Simulation summary

## Mg₃Ni₃MnO₈ (R3̄m), at 600 K
r²SCAN+U results
lattice thermal conductivity (κ_l) along [100]: 5.8 W m⁻¹ K⁻¹
LTC along the b-axis: 5.8 W m⁻¹ K⁻¹
κ_ph ∥ c: 7.1 W m⁻¹ K⁻¹

## Si2BP (I-42d), at 600 K
r2SCAN meta-GGA results
κ_L: 69 W m⁻¹ K⁻¹
isotope-pure lattice thermal conductivity (LTC): 71 W m⁻¹ K⁻¹
lattice thermal conductivity κ_L for 100 nm grains: 28 W m⁻¹ K⁻¹
thermal diffusivity of the lattice: 28 mm²/s
volumetric heat capacity at constant volume: 2.46 MJ/(m³ K)
anharmonic phonon line width in % of frequency (heat-capacity-weighted average): 0.52

## La₃VO₆ (Cmc2₁), at 600 K
r²SCAN+U results
κ_L: 1.6 W m⁻¹ K⁻¹
isotope-pure lattice thermal conductivity (LTC): 1.6 W m⁻¹ K⁻¹
lattice thermal conductivity κ_L for 100 nm grains: 1.4 W m⁻¹ K⁻¹
thermal diffusivity of the lattice: 0.66 mm²/s
volumetric heat capacity at constant volume: 2.47 MJ/(m³ K)
anharmonic phonon line width in % of frequency (heat-capacity-weighted average): 6.5

## In4AsP3 (P-43m), at 300 K
r²SCAN+rVV10 results
κ_L: 42 W m⁻¹ K⁻¹
isotope-pure lattice thermal conductivity (LTC): 42 W m⁻¹ K⁻¹
lattice thermal conductivity κ_L for 100 nm grains: 9.0 W m⁻¹ K⁻¹
thermal diffusivity of the lattice: 29 mm²/s
volumetric heat capacity at constant volume: 1.45 MJ/(m³ K)
anharmonic phonon line width in % of frequency (heat-capacity-weighted average): 0.63

## BaFe₂(P₂O₇)F₂ (Pmmn), at 300 K
r²SCAN+U results
κ_L: 2.0 W m⁻¹ K⁻¹
isotope-pure lattice thermal conductivity (LTC): 2.0 W m⁻¹ K⁻¹
lattice thermal conductivity κ_L for 100 nm grains: 1.6 W m⁻¹ K⁻¹
thermal diffusivity of the lattice: 0.88 mm²/s
volumetric heat capacity at constant volume: 2.22 MJ/(m³ K)
anharmonic phonon line width in % of frequency (heat-capacity-weighted average): 5.0

## Ba2MgAs2 (Cmc21), at 300 K
r²SCAN+rVV10 results
lattice thermal conductivity (κ_l) along [100]: 2.8 W m⁻¹ K⁻¹
LTC along the b-axis: 1.4 W m⁻¹ K⁻¹
κ_ph ∥ c: 2.0 W m⁻¹ K⁻¹

## Ba₃Zn₅In₂O₁₁ (F4̄3m), at 600 K
r2SCAN meta-GGA results
κ_L: 1.7 W m⁻¹ K⁻¹
isotope-pure lattice thermal conductivity (LTC): 1.7 W m⁻¹ K⁻¹
lattice thermal conductivity κ_L for 100 nm grains: 1.4 W m⁻¹ K⁻¹
thermal diffusivity of the lattice: 0.61 mm²/s
volumetric heat capacity at constant volume: 2.78 MJ/(m³ K)
anharmonic phonon line width in % of frequency (heat-capacity-weighted average): 6.3

## PbB₂O₃F₂ (P31m), at 300 K
r2SCAN meta-GGA results
lattice thermal conductivity (κ_l) along [100]: 11 W m⁻¹ K⁻¹
LTC along the b-axis: 11 W m⁻¹ K⁻¹
κ_ph ∥ c: 4.1 W m⁻¹ K⁻¹

## HgCdS₂ (I4̄2d), at 300 K
r²SCAN+rVV10 results
κ_L: 0.67 W m⁻¹ K⁻¹
isotope-pure lattice thermal conductivity (LTC): 0.67 W m⁻¹ K⁻¹
lattice thermal conductivity κ_L for 100 nm grains: 0.60 W m⁻¹ K⁻¹
thermal diffusivity of the lattice: 0.44 mm²/s
volumetric heat capacity at constant volume: 1.53 MJ/(m³ K)
anharmonic phonon line width in % of frequency (heat-capacity-weighted average): 5.6

## Ba₂CuWO₆ (I4/mmm), at 300 K
r2SCAN meta-GGA results
κ_L: 5.1 W m⁻¹ K⁻¹
isotope-pure lattice thermal conductivity (LTC): 5.1 W m⁻¹ K⁻¹
lattice thermal conductivity κ_L for 100 nm grains: 3.9 W m⁻¹ K⁻¹
thermal diffusivity of the lattice: 2.0 mm²/s
volumetric heat capacity at constant volume: 2.51 MJ/(m³ K)
anharmonic phonon line width in % of frequency (heat-capacity-weighted average): 2.1

## Na3CrCl6 (P-31c), at 300 K
r²SCAN+U results
κ_L: 0.92 W m⁻¹ K⁻¹
isotope-pure lattice thermal conductivity (LTC): 0.92 W m⁻¹ K⁻¹
lattice thermal conductivity κ_L for 100 nm grains: 0.77 W m⁻¹ K⁻¹
thermal diffusivity of the lattice: 0.57 mm²/s
volumetric heat capacity at constant volume: 1.61 MJ/(m³ K)
anharmonic phonon line width in % of frequency (heat-capacity-weighted average): 5.5

## CuIn₄AlSe₈ (P4̄2m), at 300 K
r²SCAN+rVV10 results
lattice thermal conductivity (κ_l) along [100]: 3.2 W m⁻¹ K⁻¹
LTC along the b-axis: 3.2 W m⁻¹ K⁻¹
κ_ph ∥ c: 2.5 W m⁻¹ K⁻¹

## Y₂Te₂S (Ibam), at 300 K
r²SCAN+rVV10 results
lattice thermal conductivity (κ_l) along [100]: 1.7 W m⁻¹ K⁻¹
LTC along the b-axis: 2.1 W m⁻¹ K⁻¹
κ_ph ∥ c: 1.7 W m⁻¹ K⁻¹

## MgTe₂O₅ (Pbcn), at 600 K
r2SCAN meta-GGA results
lattice thermal conductivity (κ_l) along [100]: 1.7 W m⁻¹ K⁻¹
LTC along the b-axis: 1.6 W m⁻¹ K⁻¹
κ_ph ∥ c: 1.5 W m⁻¹ K⁻¹

## AlVMoO₆ (P4₂nm), at 600 K
r²SCAN+U results
lattice thermal conductivity (κ_l) along [100]: 3.8 W m⁻¹ K⁻¹
LTC along the b-axis: 3.8 W m⁻¹ K⁻¹
κ_ph ∥ c: 3.9 W m⁻¹ K⁻¹

## Zn₂Si₂As₃P (C2), at 300 K
r2SCAN meta-GGA results
κ_L: 21 W m⁻¹ K⁻¹
isotope-pure lattice thermal conductivity (LTC): 21 W m⁻¹ K⁻¹
lattice thermal conductivity κ_L for 100 nm grains: 6.5 W m⁻¹ K⁻¹
thermal diffusivity of the lattice: 12 mm²/s
volumetric heat capacity at constant volume: 1.76 MJ/(m³ K)
anharmonic phonon line width in % of frequency (heat-capacity-weighted average): 0.65